{"compound": "trigonal In5AlAs6", "space_group": "P31m", "system": "neutral vacancy on the indium sublattice (site 1 of 2), relative to the pure elements, supercell of 36 atoms", "method": "BLYP", "remark": "doubtful: it includes the strain energy of another functional's geometry", "ΔE_f [eV]": 2.32}
{"compound": "Ta5W2", "space_group": "R-3m", "system": "neutral Ta-on-W antisite, 28-atom cell, W-rich", "method": "PBEsol", "ΔE_f [eV]": 0.38}
{"compound": "ZrMo2 Laves phase", "system": "neutral vacancy on the zirconium sublattice, 24-atom supercell, Zr-rich conditions", "method": "WC", "remark": "doubtful: it includes the strain energy of another functional's geometry", "ΔE_f [eV]": 5.72}
{"compound": "rhombohedral Zr3Ru4Ga", "space_group": "R-3m", "system": "neutral gallium-on-ruthenium antisite (14-fold site), relative to the pure elements, supercell of 32 atoms", "method": "PET-MAD-S 1.6 (machine-learned potential)", "ΔE_f [eV]": 0.43}